Relaxed structures from a DFT study of Cr on Si's site at the 30° Shockley partial in Si (Fd-3m)

They can include metastable forms and reference structures, such as a clean host or a free molecule. Learned potentials proposed many of the starting structures, and made any amorphous part.

The defect in the dipole's cell (CrSi575, charge +2, net moment 2.1 μB), relaxed in r2SCAN:
576
Lattice="20.5541 -18.8822 0.9265 19.5229 18.8822 -0.7957 0 0 15.3992" pbc="T T T"
Si 11.988 9.031 -0.32
Si 27.571 9.813 -0.258
Si 16.496 5.891 -0.152
Si 25.389 6.664 -0.161
Si 25.363 9.015 -0.181
Si 14.227 9.81 -0.21
Si 14.251 12.18 -0.198
Si 16.549 3.533 -0.08
Si 23.238 3.526 -0.051
Si 23.176 5.881 -0.116
Si 18.722 6.668 -0.121
Si 18.702 9.026 -0.144
Si 20.926 9.806 -0.138
Si 20.935 12.164 -0.116
Si 23.154 12.949 -0.14
Si 16.492 12.953 -0.132
Si 16.552 15.315 -0.065
Si 23.19 15.307 -0.076
Si 21.026 2.741 -0.033
Si 18.793 16.106 -0.035
Si 12.374 -0.409 0.141
Si 18.922 -0.395 0.092
Si 14.547 0.391 0.073
Si 21.132 0.386 0.083
Si 27.973 0.425 0.074
Si 19.052 -2.749 0.187
Si 12.42 -2.777 0.265
Si 25.785 -2.733 0.277
Si 28.088 -6.656 0.408
Si 10.286 -6.035 0.432
Si 10.28 -3.725 0.432
Si 30.318 -5.829 0.508
Si 30.326 -3.435 0.457
Si 8.048 -6.734 0.554
Si 5.873 -2.771 0.662
Si 32.608 -2.726 0.745
Si 5.948 -0.39 0.837
Si 3.78 0.412 0.928
Si 32.821 -0.363 0.962
Si 39.53 -0.407 1.057
Si 37.332 0.406 1.093
Si 4.062 2.766 1.155
Si 6.33 3.531 1.236
Si 6.376 5.896 1.317
Si 33.096 3.597 1.401
Si 33.138 5.94 1.466
Si 8.624 6.649 1.518
Si 30.962 2.648 1.634
Si 28.715 6.689 1.622
Si 28.694 9.035 1.638
Si 10.871 9.841 1.579
Si 9.181 -0.622 1.71
Si 10.947 2.696 1.678
Si 13.132 5.881 1.68
Si 15.352 9.033 1.729
Si 24.253 9.797 1.75
Si 13.171 3.518 1.763
Si 26.572 3.528 1.817
Si 19.842 5.882 1.813
Si 26.514 5.883 1.752
Si 15.363 6.669 1.757
Si 22.06 6.662 1.806
Si 22.036 9.017 1.785
Si 17.584 9.81 1.776
Si 24.251 12.147 1.768
Si 17.6 12.172 1.797
Si 19.83 12.953 1.816
Si 17.68 2.746 1.867
Si 24.366 2.741 1.874
Si 19.9 3.525 1.877
Si 19.882 15.312 1.885
Si 22.107 16.107 1.87
Si 15.596 -0.398 2.045
Si 22.293 -0.398 1.997
Si 11.241 0.37 2.037
Si 17.804 0.392 2.011
Si 24.508 0.387 1.974
Si 17.963 -16.107 2.08
Si 20.19 -15.315 2.066
Si 20.243 -12.955 2.147
Si 20.184 -3.531 2.119
Si 15.725 -2.753 2.131
Si 22.405 -2.752 2.129
Si 29.121 -0.235 2.103
Si 15.824 -12.158 2.193
Si 22.473 -12.172 2.165
Si 15.824 -9.807 2.226
Si 22.494 -9.809 2.198
Si 18.04 -9.024 2.191
Si 24.727 -9.028 2.246
Si 18.018 -6.669 2.181
Si 24.724 -6.661 2.228
Si 13.569 -5.906 2.241
Si 20.237 -5.888 2.174
Si 13.525 -3.551 2.191
Si 26.948 -3.489 2.235
Si 11.388 -9.069 2.345
Si 26.959 -5.864 2.308
Si 9.166 -2.882 2.322
Si 29.179 -2.626 2.329
Si 29.197 -9.851 2.403
Si 11.373 -6.729 2.367
Si 31.437 -6.658 2.463
Si 6.941 -5.959 2.494
Si 6.958 -3.619 2.538
Si 33.681 -5.896 2.636
Si 33.723 -3.523 2.694
Si 7.25 0.369 2.688
Cr 31.407 0.461 2.7
Si 35.985 -2.776 2.786
Si 2.709 -0.406 2.845
Si 0.516 0.403 2.891
Si 36.179 -0.414 2.977
Si 34 0.466 3.02
Si 7.476 2.708 3.146
Si 34.194 2.816 3.297
Si 32.027 6.705 3.41
Si 9.746 3.434 3.535
Si 29.842 3.604 3.513
Si 9.75 5.826 3.476
Si 29.811 5.943 3.538
Si 11.987 9.031 3.53
Si 11.985 6.65 3.578
Si 14.223 9.82 3.638
Si 27.583 9.804 3.582
Si 14.316 2.738 3.729
Si 16.492 5.885 3.698
Si 23.184 5.881 3.729
Si 18.719 6.665 3.728
Si 25.397 6.668 3.679
Si 18.702 9.024 3.703
Si 25.369 9.02 3.664
Si 20.927 9.806 3.71
Si 14.24 12.194 3.651
Si 20.941 12.165 3.731
Si 23.164 12.95 3.706
Si 16.483 12.96 3.72
Si 21.03 2.742 3.811
Si 27.672 2.747 3.755
Si 16.543 3.526 3.771
Si 23.242 3.525 3.79
Si 16.534 15.322 3.791
Si 23.213 15.309 3.768
Si 18.774 16.108 3.816
Si 18.959 -0.394 3.926
Si 25.554 -0.398 3.949
Si 21.167 0.388 3.912
Si 27.747 0.385 3.9
Si 21.274 -16.113 3.985
Si 16.887 -15.297 4.029
Si 23.516 -15.32 4.012
Si 19.059 -2.75 4.033
Si 12.224 -0.427 4.045
Si 14.438 0.387 3.951
Si 23.576 -12.96 4.093
Si 16.92 -12.943 4.106
Si 19.14 -12.165 4.08
Si 19.149 -9.808 4.113
Si 21.373 -9.03 4.119
Si 21.354 -6.671 4.107
Si 16.902 -5.892 4.106
Si 23.581 -5.896 4.137
Si 16.849 -3.538 4.055
Si 23.534 -3.538 4.075
Si 12.414 -2.773 4.121
Si 25.756 -2.746 4.119
Si 25.817 -12.186 4.159
Si 12.506 -9.841 4.24
Si 25.843 -9.818 4.184
Si 14.711 -9.033 4.16
Si 14.691 -6.681 4.154
Si 28.081 -9.04 4.302
Si 28.087 -6.661 4.258
Si 10.244 -5.915 4.287
Si 10.222 -3.554 4.294
Si 30.325 -3.458 4.297
Si 8.045 -6.73 4.401
Si 30.322 -5.845 4.359
Si 5.916 -2.792 4.503
Si 32.602 -2.742 4.623
Si 6.128 -0.429 4.624
Si 3.918 0.393 4.73
Si 32.865 -0.395 4.926
Si 39.45 -0.403 4.914
Si 37.238 0.408 4.963
Si 4.082 2.757 4.994
Si 30.759 0.617 5.111
Si 6.345 3.521 5.07
Si 6.384 5.89 5.158
Si 33.116 3.623 5.254
Si 33.13 5.959 5.324
Si 8.629 6.647 5.363
Si 10.871 9.84 5.43
Si 10.921 2.682 5.543
Si 30.908 2.891 5.468
Si 13.124 5.87 5.532
Si 28.708 6.693 5.492
Si 28.692 9.037 5.494
Si 13.158 3.502 5.617
Si 26.503 5.896 5.605
Si 15.358 6.663 5.605
Si 15.35 9.028 5.573
Si 22.036 9.016 5.632
Si 17.584 9.806 5.622
Si 24.252 9.794 5.597
Si 24.248 12.144 5.621
Si 17.604 12.168 5.64
Si 17.685 2.746 5.713
Si 24.349 2.744 5.728
Si 19.902 3.526 5.723
Si 26.548 3.545 5.662
Si 19.844 5.882 5.659
Si 22.062 6.661 5.651
Si 19.834 12.952 5.659
Si 19.888 15.312 5.723
Si 22.116 16.107 5.706
Si 15.631 -0.398 5.85
Si 17.83 0.393 5.832
Si 17.945 -16.112 5.94
Si 20.176 -15.319 5.921
Si 22.25 -0.4 5.87
Si 28.85 -0.412 5.877
Si 24.448 0.39 5.859
Si 20.233 -12.959 5.999
Si 15.821 -12.152 6.045
Si 22.463 -12.176 6.017
Si 22.484 -9.815 6.049
Si 18.038 -9.024 6.043
Si 18.014 -6.669 6.035
Si 20.233 -5.89 6.026
Si 13.532 -3.555 6.039
Si 20.178 -3.534 5.971
Si 15.731 -2.753 5.972
Si 22.397 -2.754 5.981
Si 11.091 0.351 5.986
Si 15.821 -9.803 6.079
Si 24.717 -9.04 6.098
Si 24.707 -6.677 6.078
Si 13.574 -5.909 6.083
Si 26.901 -3.532 6.082
Si 11.387 -9.072 6.169
Si 11.377 -6.733 6.167
Si 26.939 -5.895 6.158
Si 29.136 -2.736 6.171
Si 29.199 -9.853 6.252
Si 31.438 -6.66 6.319
Si 6.935 -5.962 6.346
Si 9.143 -2.873 6.298
Si 6.942 -3.623 6.416
Si 33.68 -5.892 6.498
Si 33.722 -3.519 6.575
Si 35.981 -2.76 6.649
Si 2.759 -0.403 6.631
Si 7.091 0.397 6.636
Si 0.558 0.402 6.685
Si 36.103 -0.392 6.873
Si 9.141 -0.62 6.952
Si 33.881 0.455 6.971
Si 7.448 2.726 7.015
Si 34.149 2.801 7.163
Si 9.744 5.831 7.33
Si 32.022 6.724 7.274
Si 9.732 3.443 7.39
Si 29.822 3.595 7.438
Si 29.813 5.94 7.413
Si 11.982 6.649 7.428
Si 11.989 9.028 7.379
Si 27.571 9.812 7.427
Si 16.498 5.89 7.545
Si 25.385 6.67 7.533
Si 25.362 9.019 7.516
Si 14.228 9.811 7.485
Si 14.253 12.181 7.496
Si 14.33 2.738 7.576
Si 27.644 2.771 7.596
Si 16.551 3.532 7.618
Si 23.23 3.529 7.644
Si 23.174 5.883 7.581
Si 18.724 6.666 7.576
Si 18.704 9.025 7.552
Si 20.928 9.804 7.559
Si 20.936 12.163 7.58
Si 23.156 12.947 7.556
Si 16.494 12.955 7.563
Si 16.556 15.316 7.631
Si 23.192 15.305 7.619
Si 21.02 2.742 7.664
Si 18.796 16.107 7.659
Si 21.285 -16.115 7.826
Si 23.525 -15.324 7.85
Si 12.378 -0.409 7.841
Si 18.917 -0.395 7.79
Si 25.576 -0.401 7.792
Si 14.552 0.391 7.772
Si 21.124 0.387 7.779
Si 27.762 0.42 7.762
Si 16.857 -15.312 7.883
Si 23.58 -12.964 7.936
Si 19.129 -12.172 7.932
Si 16.841 -3.533 7.907
Si 23.527 -3.539 7.927
Si 19.051 -2.749 7.885
Si 16.906 -12.954 7.958
Si 25.822 -12.195 8.004
Si 19.144 -9.813 7.964
Si 25.843 -9.825 8.032
Si 14.706 -9.029 8.014
Si 21.369 -9.033 7.971
Si 14.682 -6.678 8.008
Si 21.352 -6.674 7.958
Si 16.894 -5.889 7.959
Si 23.578 -5.897 7.989
Si 12.421 -2.777 7.964
Si 25.751 -2.753 7.974
Si 12.491 -9.813 8.094
Si 28.083 -6.666 8.11
Si 10.287 -6.036 8.13
Si 10.281 -3.726 8.13
Si 28.081 -9.046 8.152
Si 8.048 -6.734 8.246
Si 30.318 -5.848 8.212
Si 30.32 -3.461 8.164
Si 5.875 -2.774 8.358
Si 32.588 -2.715 8.5
Si 5.949 -0.392 8.528
Si 3.783 0.412 8.614
Si 39.531 -0.405 8.728
Si 37.334 0.406 8.768
Si 32.787 -0.368 8.92
Si 4.064 2.765 8.851
Si 6.331 3.53 8.935
Si 6.376 5.895 9.017
Si 33.106 3.618 9.132
Si 33.13 5.956 9.178
Si 8.625 6.647 9.218
Si 28.69 6.736 9.334
Si 28.683 9.069 9.341
Si 10.874 9.836 9.279
Si 9.18 -0.623 9.409
Si 10.948 2.695 9.378
Si 30.901 2.88 9.374
Si 13.134 5.88 9.379
Si 15.355 9.029 9.423
Si 24.253 9.798 9.45
Si 13.172 3.517 9.463
Si 26.542 3.549 9.523
Si 19.843 5.883 9.513
Si 26.499 5.902 9.456
Si 15.365 6.667 9.454
Si 22.062 6.662 9.507
Si 22.036 9.017 9.484
Si 17.586 9.808 9.472
Si 24.251 12.149 9.467
Si 17.604 12.169 9.491
Si 19.834 12.952 9.512
Si 17.681 2.747 9.568
Si 24.345 2.747 9.577
Si 19.901 3.526 9.579
Si 19.888 15.31 9.579
Si 22.112 16.106 9.565
Si 15.6 -0.396 9.747
Si 22.257 -0.399 9.71
Si 28.814 -0.383 9.716
Si 11.241 0.369 9.736
Si 17.809 0.393 9.716
Si 24.454 0.391 9.697
Si 17.96 -16.113 9.78
Si 20.186 -15.318 9.762
Si 20.239 -12.959 9.845
Si 20.177 -3.533 9.821
Si 15.727 -2.751 9.831
Si 22.395 -2.754 9.833
Si 15.82 -12.153 9.899
Si 22.469 -12.178 9.863
Si 15.821 -9.804 9.928
Si 22.486 -9.817 9.898
Si 18.038 -9.024 9.892
Si 24.718 -9.041 9.947
Si 18.015 -6.669 9.882
Si 24.707 -6.678 9.929
Si 13.57 -5.902 9.942
Si 20.233 -5.89 9.875
Si 13.527 -3.548 9.892
Si 26.898 -3.53 9.936
Si 11.386 -9.061 10.049
Si 26.938 -5.894 10.009
Si 9.166 -2.883 10.021
Si 29.122 -2.712 10.021
Si 30.881 0.616 9.963
Si 29.199 -9.854 10.104
Si 11.374 -6.723 10.069
Si 31.447 -6.665 10.165
Si 6.942 -5.963 10.191
Si 6.958 -3.621 10.236
Si 33.696 -5.909 10.339
Si 33.745 -3.544 10.401
Si 7.246 0.367 10.385
Si 36.01 -2.775 10.486
Si 2.719 -0.406 10.53
Si 0.53 0.403 10.569
Si 36.289 -0.419 10.688
Si 34.127 0.392 10.747
Si 7.474 2.706 10.845
Si 34.203 2.767 10.993
Si 32.028 6.721 11.124
Si 9.745 3.433 11.234
Si 9.75 5.824 11.176
Si 11.989 9.029 11.231
Si 29.797 3.716 11.27
Si 29.79 6.025 11.257
Si 11.985 6.648 11.278
Si 14.229 9.807 11.337
Si 27.58 9.813 11.295
Si 14.253 12.175 11.348
Si 14.317 2.739 11.43
Si 27.658 2.77 11.445
Si 16.492 5.887 11.398
Si 23.182 5.883 11.435
Si 18.72 6.666 11.428
Si 25.393 6.675 11.389
Si 18.703 9.025 11.403
Si 25.366 9.026 11.369
Si 20.928 9.807 11.41
Si 20.941 12.166 11.43
Si 16.493 12.949 11.418
Si 23.164 12.95 11.407
Si 21.029 2.744 11.517
Si 16.544 3.527 11.472
Si 23.239 3.528 11.501
Si 16.553 15.309 11.485
Si 23.212 15.31 11.468
Si 18.791 16.105 11.513
Si 18.959 -0.392 11.638
Si 21.166 0.39 11.635
Si 27.71 0.405 11.619
Si 21.278 -16.113 11.68
Si 16.883 -15.309 11.727
Si 23.518 -15.32 11.708
Si 19.06 -2.747 11.737
Si 12.224 -0.426 11.746
Si 25.535 -0.396 11.656
Si 14.439 0.388 11.652
Si 16.92 -12.952 11.804
Si 23.577 -12.96 11.791
Si 19.139 -12.169 11.779
Si 19.147 -9.81 11.813
Si 21.371 -9.031 11.82
Si 21.352 -6.672 11.808
Si 16.904 -5.889 11.808
Si 23.578 -5.896 11.839
Si 16.85 -3.535 11.757
Si 23.528 -3.538 11.779
Si 12.413 -2.772 11.821
Si 25.749 -2.746 11.827
Si 25.819 -12.186 11.859
Si 12.509 -9.83 11.944
Si 25.844 -9.818 11.884
Si 14.714 -9.025 11.863
Si 14.693 -6.675 11.855
Si 28.084 -9.04 12.002
Si 28.092 -6.66 11.957
Si 10.243 -5.912 11.989
Si 10.221 -3.551 11.994
Si 30.343 -3.454 11.997
Si 8.043 -6.723 12.107
Si 30.33 -5.842 12.052
Si 5.916 -2.794 12.202
Si 32.635 -2.742 12.319
Si 6.123 -0.43 12.325
Si 3.911 0.393 12.43
Si 30.951 0.607 12.427
Si 33.015 -0.41 12.64
Si 39.519 -0.41 12.613
Si 37.34 0.403 12.652
Si 4.081 2.756 12.693
Si 6.343 3.521 12.769
Si 33.14 3.612 12.942
Si 6.384 5.89 12.858
Si 33.146 5.95 13.02
Si 30.944 2.857 13.092
Si 8.629 6.647 13.063
Si 10.872 9.843 13.129
Si 10.92 2.682 13.243
Si 13.124 5.87 13.233
Si 28.708 6.706 13.228
Si 28.691 9.047 13.213
Si 13.156 3.502 13.317
Si 26.506 5.896 13.311
Si 15.358 6.661 13.307
Si 15.351 9.026 13.276
Si 22.035 9.017 13.334
Si 17.585 9.805 13.325
Si 24.251 9.796 13.302
Si 24.246 12.146 13.324
Si 17.605 12.166 13.344
Si 17.685 2.748 13.415
Si 24.359 2.743 13.435
Si 19.902 3.528 13.428
Si 26.558 3.544 13.374
Si 19.843 5.884 13.362
Si 22.061 6.663 13.355
Si 19.835 12.951 13.362
Si 19.89 15.311 13.427
Si 22.118 16.108 13.409
Si 29.021 -0.343 13.467
Si 17.827 0.394 13.538
Si 17.966 -16.111 13.632
Si 20.189 -15.313 13.618
Si 15.629 -0.397 13.553
Si 22.28 -0.395 13.588
Si 24.49 0.391 13.593
Si 20.242 -12.954 13.697
Si 22.47 -12.17 13.716
Si 15.83 -12.15 13.742
Si 22.491 -9.809 13.748
Si 18.042 -9.021 13.743
Si 18.018 -6.667 13.735
Si 20.236 -5.886 13.728
Si 13.531 -3.553 13.74
Si 20.184 -3.53 13.674
Si 15.73 -2.752 13.673
Si 22.403 -2.75 13.689
Si 11.088 0.351 13.686
Si 15.826 -9.801 13.777
Si 24.724 -9.03 13.798
Si 24.719 -6.665 13.777
Si 13.575 -5.907 13.784
Si 26.928 -3.507 13.78
Si 11.387 -9.066 13.873
Si 11.377 -6.729 13.869
Si 26.953 -5.875 13.854
Si 29.164 -2.685 13.851
Si 29.2 -9.852 13.952
Si 31.441 -6.655 14.018
Si 9.141 -2.872 13.999
Si 6.934 -5.96 14.053
Si 6.94 -3.621 14.12
Si 33.692 -5.915 14.19
Si 33.745 -3.552 14.248
Si 36.002 -2.773 14.338
Si 2.766 -0.404 14.345
Si 7.085 0.396 14.339
Si 0.568 0.401 14.406
Si 36.237 -0.415 14.553
Si 34.063 0.43 14.59
Si 9.137 -0.619 14.653
Si 7.445 2.725 14.715
Si 34.186 2.79 14.846
Si 9.743 5.831 15.03
Si 32.034 6.716 14.965
Si 9.729 3.443 15.09
Si 29.894 3.502 15.127
Si 29.849 5.873 15.105
Si 11.981 6.65 15.128
Si 14.328 2.738 15.276
Si 27.69 2.756 15.286
Si 21.288 -16.113 15.527
Si 25.725 -0.379 15.494
Si 16.877 -15.306 15.574
Si 23.527 -15.322 15.551
Si 23.583 -12.961 15.636
Si 19.14 -12.166 15.63
Si 16.841 -3.533 15.607
Si 23.553 -3.524 15.627
Si 16.92 -12.949 15.653
Si 25.824 -12.191 15.704
Si 19.153 -9.807 15.663
Si 25.846 -9.82 15.732
Si 14.708 -9.031 15.712
Si 21.377 -9.025 15.67
Si 14.682 -6.68 15.707
Si 21.364 -6.665 15.657
Si 16.894 -5.889 15.658
Si 23.592 -5.884 15.688
Si 12.495 -9.819 15.792
Si 28.083 -9.038 15.851
